formula	symmetry	method	volume per atom [Å3/atom]
NaLuO₂	R3m, no. 160	r2SCAN meta-GGA	13